Relaxed structures from a DFT study of these cases:
- the reaction Al(N2H4)* + N2H4(g) → Al(N2H4)2* at a top Al atom (originally bonded to 6 F) on α-AlF3(01-12) at its sixfold site
- the reaction Al(N2H4)2* + 3 F* → Al vacancy + AlF3(N2H4)2(g) at a top Al atom (originally bonded to 6 F) on α-AlF3(01-12) at its sixfold site
- the reaction Al* + 3 F* → Al vacancy + AlF3(g) at a top Al atom (originally bonded to 6 F) on α-AlF3(01-12) at its sixfold site
- the reaction Al* + 3 F* + 2 N2H4(g) → Al vacancy + AlF3(N2H4)2(g) at a top Al atom (originally bonded to 6 F) on α-AlF3(01-12) at its sixfold site
- the vacancy left by removing a top Al atom (originally bonded to 6 F) and 3 F on α-AlF3(01-12) at its sixfold site
- the etch reaction AlF3(s) + 2 N2H4(g) → AlF3(N2H4)2(g) of bulk AlF3 (R-3c)
- a top Al atom (originally bonded to 6 F) carrying 1 N2H4 on α-AlF3(01-12) at its sixfold site
- a top Al atom (originally bonded to 6 F) carrying 2 N2H4 on α-AlF3(01-12) at its sixfold site

They can include metastable forms and reference structures, such as a clean host or a free molecule. Learned potentials proposed many of the starting structures, and made any amorphous part.

A slab (Al48F144H8N4), relaxed in r2SCAN+rVV10 with the first 56 atoms held:
204
Lattice="13.872 0 0 0.5614 13.8607 0 0 0 30" pbc="T T F"
F 6.68 0.451 6
F 13.616 0.451 6.001
F 3.353 3.916 6
F 10.285 3.914 6.001
F 6.958 7.379 6.001
F 13.898 7.383 6
F 3.633 10.847 6
F 10.57 10.849 6
F 1.965 0.369 7.363
F 8.901 0.369 7.363
F 3.991 1.794 7.396
F 10.927 1.794 7.397
F 5.574 3.834 7.363
F 12.509 3.834 7.362
F 0.663 5.26 7.395
F 7.6 5.259 7.396
F 2.246 7.3 7.363
F 9.181 7.299 7.362
F 4.272 8.725 7.396
F 11.207 8.725 7.395
F 5.854 10.765 7.363
F 12.791 10.765 7.363
F 0.944 12.19 7.396
F 7.88 12.19 7.396
Al 0.153 0.141 7.579
Al 7.089 0.141 7.579
Al 3.762 3.606 7.579
Al 10.697 3.606 7.58
Al 0.434 7.072 7.579
Al 7.37 7.071 7.579
Al 4.042 10.536 7.579
Al 10.978 10.537 7.579
Al 3.605 0.18 7.966
Al 10.541 0.18 7.967
Al 0.277 3.646 7.966
Al 7.214 3.645 7.967
Al 3.886 7.111 7.966
Al 10.822 7.111 7.965
Al 0.559 10.576 7.966
Al 7.494 10.576 7.966
F 6.93 1.913 8.076
F 13.866 1.913 8.076
F 2.002 3.298 8.083
F 8.938 3.297 8.086
F 3.603 5.378 8.076
F 10.539 5.378 8.075
F 5.611 6.763 8.085
F 12.546 6.763 8.082
F 7.211 8.843 8.075
F 14.147 8.843 8.077
F 2.283 10.227 8.084
F 9.219 10.228 8.083
F 3.883 12.308 8.076
F 10.819 12.308 8.077
F 5.891 13.693 8.084
F 12.827 13.693 8.084
F 4.142 3.345 9.424
F 11.065 3.36 9.449
F 0.807 6.809 9.423
F 7.741 6.793 9.417
F 11.352 10.234 9.409
F 4.407 10.276 9.423
F 1.129 13.74 9.423
F 8.003 13.756 9.462
F 3.332 0.602 9.63
F 10.24 0.625 9.608
F 6.93 4.053 9.623
F 13.848 4.075 9.612
F 3.561 7.535 9.614
F 10.503 7.514 9.619
F 7.158 11.002 9.606
F 14.098 11.012 9.605
F 12.437 0.626 10.795
F 7.855 8.93 10.846
F 11.507 12.382 10.757
F 0.702 2.023 10.914
F 7.617 2.007 10.949
F 2.145 4.089 10.871
F 4.269 5.492 10.898
F 5.718 7.53 10.876
F 12.659 7.529 10.881
F 0.929 8.958 10.867
F 2.39 11 10.874
F 9.328 10.972 10.851
F 4.548 12.42 10.903
F 5.484 0.601 11.007
F 9.082 4.053 10.973
F 11.202 5.472 10.95
Al 0.275 0.285 11.142
Al 3.887 3.746 11.141
Al 0.539 7.22 11.133
Al 7.473 7.2 11.128
Al 4.144 10.681 11.136
Al 11.082 10.685 11.115
Al 7.253 0.258 11.231
Al 10.838 3.715 11.194
Al 10.731 0.243 11.331
Al 0.434 3.762 11.335
Al 0.668 10.69 11.326
Al 7.613 10.661 11.326
Al 3.754 0.288 11.38
Al 7.351 3.736 11.359
Al 4.007 7.223 11.35
Al 10.943 7.215 11.355
F 10.471 2.016 11.64
F 3.485 2.053 11.625
F 5.593 3.42 11.597
F 12.571 3.405 11.602
F 7.089 5.506 11.597
F 14.034 5.524 11.609
F 2.253 6.903 11.616
F 9.19 6.894 11.615
F 3.749 8.984 11.611
F 10.698 8.982 11.61
F 5.852 10.345 11.595
F 12.796 10.358 11.611
F 7.383 12.409 11.626
F 14.315 12.448 11.604
F 2.55 13.831 11.639
F 9.539 13.769 11.589
F 10.761 11.201 12.847
F 13.817 0.726 12.929
F 3.623 4.204 12.895
F 7.153 7.636 12.87
F 14.102 7.709 12.872
F 3.815 11.141 12.878
F 11.808 13.731 12.917
F 7.086 0.666 13
F 0.88 3.53 13.042
F 10.615 4.123 12.974
F 7.98 10.294 13.018
F 4.094 0.014 13.115
F 7.642 3.523 13.094
F 4.374 6.975 13.08
F 11.324 6.963 13.084
F 1.034 10.398 13.055
F 12.715 4.297 14.209
F 11.549 9.142 14.272
F 5.985 11.047 14.345
F 8.222 12.425 14.25
F 1.203 12.56 14.288
F 4.28 2.152 14.447
F 0.978 5.691 14.419
F 9.298 7.623 14.408
F 2.372 7.669 14.441
F 12.878 11.17 14.441
H 11.537 0.376 14.48
F 7.855 5.616 14.526
Al 7.556 7.349 14.523
Al 0.636 7.416 14.522
F 4.523 9.099 14.465
Al 4.251 10.834 14.521
Al 11.122 10.84 14.495
Al 0.457 0.442 14.562
F 2.161 0.663 14.571
F 9.249 0.652 14.622
Al 3.973 3.886 14.557
F 5.718 4.117 14.645
Al 7.459 0.289 14.73
Al 10.998 4.136 14.693
Al 0.54 3.95 14.834
Al 0.806 10.837 14.838
Al 7.749 10.762 14.831
F 9.324 3.563 14.922
Al 7.518 3.816 14.915
Al 4.131 7.347 14.922
Al 11.085 7.488 14.883
Al 3.979 0.392 14.957
F 0.167 2.142 14.996
F 9.516 10.319 14.985
F 5.728 0.023 15.075
F 7.219 2.036 15.117
F 2.333 3.565 15.098
F 3.79 5.552 15.108
F 5.919 7.005 15.09
F 12.888 7.089 15.099
F 7.368 8.977 15.117
F 0.472 9.073 15.139
F 2.594 10.533 15.079
F 10.743 5.742 15.232
F 4.139 12.457 15.178
F 10.851 12.294 15.397
N 11.654 0.611 15.481
H 11.761 1.629 15.564
N 12.927 0.044 15.924
F 11.483 3.169 15.991
H 13.371 12.902 16.134
Al 9.87 0.066 16.315
F 0.225 4.3 16.43
F 10.84 8.045 16.433
F 7.463 11.176 16.416
F 0.516 11.377 16.414
F 8.623 13.668 16.393
F 3.849 7.724 16.518
F 3.723 0.81 16.552
F 7.483 4.074 16.576
H 13.12 0.462 16.835
H 8.897 2.468 16.936
N 9.516 1.768 17.348
H 10.356 2.303 17.552
F 11.119 13.24 17.694
H 7.94 1.293 18.479
N 8.922 1.476 18.662
H 9.321 0.58 18.935

A slab (Al48F144H8N4), relaxed in r2SCAN+rVV10 with the first 56 atoms held:
204
Lattice="13.872 0 0 0.5614 13.8607 0 0 0 30" pbc="T T F"
F 6.68 0.451 6
F 13.616 0.451 6.001
F 3.353 3.916 6
F 10.285 3.914 6.001
F 6.958 7.379 6.001
F 13.898 7.383 6
F 3.633 10.847 6
F 10.57 10.849 6
F 1.965 0.369 7.363
F 8.901 0.369 7.363
F 3.991 1.794 7.396
F 10.927 1.794 7.397
F 5.574 3.834 7.363
F 12.509 3.834 7.362
F 0.663 5.26 7.395
F 7.6 5.259 7.396
F 2.246 7.3 7.363
F 9.181 7.299 7.362
F 4.272 8.725 7.396
F 11.207 8.725 7.395
F 5.854 10.765 7.363
F 12.791 10.765 7.363
F 0.944 12.19 7.396
F 7.88 12.19 7.396
Al 0.153 0.141 7.579
Al 7.089 0.141 7.579
Al 3.762 3.606 7.579
Al 10.697 3.606 7.58
Al 0.434 7.072 7.579
Al 7.37 7.071 7.579
Al 4.042 10.536 7.579
Al 10.978 10.537 7.579
Al 3.605 0.18 7.966
Al 10.541 0.18 7.967
Al 0.277 3.646 7.966
Al 7.214 3.645 7.967
Al 3.886 7.111 7.966
Al 10.822 7.111 7.965
Al 0.559 10.576 7.966
Al 7.494 10.576 7.966
F 6.93 1.913 8.076
F 13.866 1.913 8.076
F 2.002 3.298 8.083
F 8.938 3.297 8.086
F 3.603 5.378 8.076
F 10.539 5.378 8.075
F 5.611 6.763 8.085
F 12.546 6.763 8.082
F 7.211 8.843 8.075
F 14.147 8.843 8.077
F 2.283 10.227 8.084
F 9.219 10.228 8.083
F 3.883 12.308 8.076
F 10.819 12.308 8.077
F 5.891 13.693 8.084
F 12.827 13.693 8.084
F 4.137 3.346 9.426
F 11.065 3.371 9.438
F 0.809 6.786 9.416
F 7.745 6.812 9.426
F 11.347 10.236 9.419
F 4.438 10.27 9.421
F 1.102 13.735 9.441
F 7.982 13.754 9.436
F 3.341 0.599 9.63
F 10.264 0.603 9.61
F 6.903 4.078 9.614
F 13.836 4.067 9.613
F 3.566 7.537 9.617
F 10.512 7.504 9.63
F 7.182 11.001 9.615
F 14.098 11.024 9.592
F 0.946 8.927 10.813
F 2.426 10.989 10.817
F 11.525 12.371 10.804
F 12.424 0.585 10.894
F 0.685 2.005 10.91
F 7.591 2.031 10.91
F 2.124 4.072 10.861
F 9.062 4.085 10.925
F 4.259 5.493 10.901
F 5.724 7.546 10.888
F 12.663 7.51 10.891
F 7.875 8.952 10.867
F 9.354 10.983 10.904
F 4.581 12.416 10.916
F 5.474 0.62 11.004
F 11.192 5.468 10.988
Al 3.867 3.746 11.141
Al 0.544 7.195 11.123
Al 7.48 7.222 11.139
Al 4.17 10.68 11.13
Al 11.114 10.679 11.135
Al 0.278 0.262 11.184
Al 7.233 0.279 11.187
Al 10.81 3.709 11.183
Al 0.412 3.733 11.34
Al 7.339 3.762 11.346
Al 0.709 10.659 11.271
Al 7.634 10.684 11.345
Al 10.696 0.242 11.365
Al 3.751 0.288 11.387
Al 4.014 7.221 11.354
Al 10.949 7.209 11.378
F 9.485 13.757 11.512
F 10.413 2.024 11.582
F 3.48 2.052 11.631
F 5.578 3.444 11.607
F 12.542 3.402 11.601
F 7.08 5.536 11.601
F 14.04 5.507 11.615
F 2.259 6.903 11.624
F 9.192 6.912 11.642
F 3.764 8.985 11.618
F 10.723 8.978 11.637
F 5.874 10.347 11.623
F 12.842 10.311 11.58
F 7.362 12.432 11.62
F 14.349 12.393 11.626
F 2.574 13.794 11.612
F 0.047 0.674 12.936
F 3.537 4.208 12.887
F 7.168 7.709 12.884
F 14.101 7.695 12.868
F 3.82 11.142 12.882
F 10.841 11.163 12.899
F 7.104 0.736 12.969
F 10.536 4.061 12.969
F 1.219 10.278 12.954
F 11.525 13.796 12.995
F 4.107 0.038 13.133
F 0.836 3.495 13.05
F 7.681 3.551 13.062
F 4.391 6.958 13.089
F 11.331 6.965 13.122
F 8.017 10.351 13.057
F 13.035 11.007 14.105
F 12.66 4.245 14.233
F 8.062 12.522 14.23
F 1.365 12.46 14.267
F 5.657 4.172 14.425
F 0.936 5.635 14.446
F 7.817 5.675 14.435
F 2.371 7.615 14.427
F 4.496 9.096 14.425
F 5.99 11.016 14.435
F 2.12 0.665 14.53
F 4.232 2.173 14.531
Al 3.921 3.907 14.542
Al 0.64 7.358 14.506
Al 7.573 7.404 14.532
F 9.332 7.601 14.482
F 11.525 9.09 14.456
Al 4.254 10.831 14.52
Al 11.298 10.808 14.528
Al 0.385 0.361 14.649
Al 0.885 10.775 14.642
Al 7.315 0.39 14.689
Al 10.934 3.961 14.671
Al 0.464 3.857 14.846
Al 7.434 3.897 14.885
Al 4.137 7.347 14.919
Al 7.794 10.855 14.852
F 13.137 13.552 14.862
Al 3.869 0.412 14.98
F 0.097 2.074 15.015
F 7.095 2.13 15.037
F 9.214 3.637 15.026
Al 11.094 7.367 14.953
F 9.628 10.662 15.035
F 2.285 3.581 15.115
F 5.938 7.106 15.128
F 12.911 7.071 15.144
F 0.516 9.054 15.109
F 5.654 0.086 15.166
F 3.795 5.562 15.154
F 10.789 5.605 15.24
F 7.501 9.049 15.157
F 2.603 10.494 15.153
F 4.117 12.445 15.174
F 8.715 0.322 15.616
F 11.376 2.668 15.643
F 11.688 11.755 15.991
H 11.046 1.04 16.2
F 14.173 11.368 16.236
F 13.995 4.221 16.446
F 7.555 11.299 16.446
F 7.162 4.293 16.489
F 3.821 7.779 16.503
F 10.854 7.841 16.539
Al 13.114 12.867 16.516
F 0.808 13.836 16.502
F 3.603 0.745 16.596
N 11.214 0.402 16.99
H 10.86 13.852 17.176
H 12.362 1.784 17.836
N 11.601 1.186 18.156
H 10.837 1.826 18.358
N 13.254 12.437 18.445
H 1.091 11.41 18.456
H 12.667 11.665 18.754
H 1.274 12.977 18.763
H 12.899 13.266 18.942
N 0.708 12.168 19.014

A slab (Al48F144H8N4), relaxed in r2SCAN+rVV10 with the first 56 atoms held:
204
Lattice="13.872 0 0 0.5614 13.8607 0 0 0 30" pbc="T T F"
F 6.68 0.451 6
F 13.616 0.451 6.001
F 3.353 3.916 6
F 10.285 3.914 6.001
F 6.958 7.379 6.001
F 13.898 7.383 6
F 3.633 10.847 6
F 10.57 10.849 6
F 1.965 0.369 7.363
F 8.901 0.369 7.363
F 3.991 1.794 7.396
F 10.927 1.794 7.397
F 5.574 3.834 7.363
F 12.509 3.834 7.362
F 0.663 5.26 7.395
F 7.6 5.259 7.396
F 2.246 7.3 7.363
F 9.181 7.299 7.362
F 4.272 8.725 7.396
F 11.207 8.725 7.395
F 5.854 10.765 7.363
F 12.791 10.765 7.363
F 0.944 12.19 7.396
F 7.88 12.19 7.396
Al 0.153 0.141 7.579
Al 7.089 0.141 7.579
Al 3.762 3.606 7.579
Al 10.697 3.606 7.58
Al 0.434 7.072 7.579
Al 7.37 7.071 7.579
Al 4.042 10.536 7.579
Al 10.978 10.537 7.579
Al 3.605 0.18 7.966
Al 10.541 0.18 7.967
Al 0.277 3.646 7.966
Al 7.214 3.645 7.967
Al 3.886 7.111 7.966
Al 10.822 7.111 7.965
Al 0.559 10.576 7.966
Al 7.494 10.576 7.966
F 6.93 1.913 8.076
F 13.866 1.913 8.076
F 2.002 3.298 8.083
F 8.938 3.297 8.086
F 3.603 5.378 8.076
F 10.539 5.378 8.075
F 5.611 6.763 8.085
F 12.546 6.763 8.082
F 7.211 8.843 8.075
F 14.147 8.843 8.077
F 2.283 10.227 8.084
F 9.219 10.228 8.083
F 3.883 12.308 8.076
F 10.819 12.308 8.077
F 5.891 13.693 8.084
F 12.827 13.693 8.084
F 4.142 3.344 9.421
F 11.067 3.356 9.436
F 0.808 6.805 9.419
F 7.737 6.806 9.42
F 4.418 10.278 9.42
F 11.339 10.253 9.436
F 1.127 13.739 9.427
F 8.01 13.752 9.447
F 3.328 0.606 9.629
F 10.249 0.576 9.62
F 6.908 4.065 9.615
F 13.83 4.074 9.607
F 3.56 7.542 9.613
F 10.503 7.496 9.623
F 7.172 11.011 9.608
F 14.102 11.017 9.603
F 12.428 0.602 10.824
F 2.131 4.081 10.841
F 0.691 2.018 10.913
F 7.606 2.018 10.931
F 9.069 4.072 10.923
F 4.262 5.5 10.892
F 5.715 7.547 10.882
F 12.655 7.514 10.883
F 7.861 8.947 10.858
F 0.946 8.951 10.852
F 2.404 11.008 10.858
F 9.336 10.977 10.907
F 4.558 12.43 10.902
F 11.514 12.369 10.868
F 5.489 0.616 10.981
F 11.195 5.453 10.957
Al 0.274 0.28 11.144
Al 3.874 3.756 11.133
Al 0.536 7.218 11.128
Al 7.471 7.215 11.133
Al 4.15 10.687 11.128
Al 7.254 0.269 11.195
Al 10.817 3.704 11.181
Al 11.094 10.658 11.174
Al 0.417 3.761 11.324
Al 7.344 3.758 11.345
Al 4.003 7.229 11.35
Al 0.683 10.681 11.314
Al 7.616 10.677 11.329
Al 10.727 0.24 11.378
Al 3.762 0.299 11.375
Al 10.941 7.189 11.365
F 10.431 2.015 11.588
F 3.488 2.058 11.626
F 5.583 3.437 11.602
F 12.553 3.401 11.6
F 7.071 5.527 11.592
F 14.03 5.524 11.6
F 2.251 6.905 11.617
F 9.18 6.889 11.62
F 10.702 8.945 11.616
F 3.749 8.994 11.612
F 12.825 10.32 11.605
F 5.855 10.357 11.596
F 7.373 12.431 11.62
F 14.329 12.438 11.607
F 2.561 13.836 11.649
F 9.52 13.772 11.596
F 13.795 0.722 12.92
F 3.549 4.213 12.874
F 7.156 7.688 12.873
F 14.093 7.713 12.866
F 10.804 11.063 12.918
F 3.843 11.163 12.872
F 11.164 0.003 13.013
F 7.089 0.691 12.985
F 0.862 3.551 13.024
F 10.551 4.045 12.97
F 7.925 10.346 13.045
F 1.103 10.393 13.031
F 4.178 0.053 13.11
F 7.699 3.547 13.053
F 11.31 6.887 13.093
F 4.365 6.971 13.081
F 12.671 4.267 14.238
F 11.564 9.015 14.308
F 12.931 11.169 14.3
F 8.096 12.497 14.3
F 1.205 12.594 14.285
F 2.194 0.736 14.374
F 5.675 4.211 14.399
F 0.968 5.692 14.398
F 7.839 5.651 14.441
F 9.303 7.597 14.443
F 4.504 9.112 14.41
Al 0.511 0.495 14.53
F 4.281 2.196 14.529
Al 3.949 3.936 14.531
Al 0.623 7.418 14.516
Al 7.555 7.376 14.524
F 2.36 7.67 14.454
Al 4.223 10.842 14.521
F 5.968 11.052 14.526
Al 11.188 10.704 14.614
Al 7.293 0.379 14.706
Al 10.943 3.956 14.678
Al 0.505 3.97 14.816
Al 0.792 10.843 14.791
Al 7.768 10.785 14.841
H 12.388 13.659 14.789
Al 3.908 0.432 14.944
F 0.201 2.175 14.946
Al 7.445 3.889 14.877
Al 4.129 7.369 14.917
Al 11.087 7.361 14.91
F 7.056 2.131 14.978
F 9.225 3.598 15.025
F 9.492 10.285 14.977
F 2.314 3.609 15.091
F 3.784 5.583 15.142
F 5.918 7.044 15.091
F 12.902 7.037 15.126
F 0.452 9.08 15.114
F 2.581 10.539 15.086
F 10.719 12.369 15.114
F 4.077 12.491 15.118
F 5.65 0.066 15.22
F 10.769 5.594 15.235
F 7.373 9.007 15.159
F 11.398 2.614 15.595
N 11.919 0.002 15.796
F 8.564 0.385 15.806
H 11.535 0.962 15.86
N 13.341 0.107 16.152
F 14.04 4.297 16.418
F 11.668 10.724 16.41
F 0.512 11.368 16.385
F 3.489 0.768 16.527
F 7.156 4.249 16.483
F 3.864 7.802 16.505
F 10.817 7.858 16.478
F 7.639 11.271 16.464
H 14.152 13.06 16.584
Al 11.438 12.443 16.801
H 13.411 0.829 16.867
H 8.92 12.218 17.263
N 9.778 12.42 17.795
H 8.746 0.491 17.91
F 12.38 12.752 18.154
H 9.813 11.661 18.475
N 9.519 13.628 18.593
H 9.849 0.009 19.018
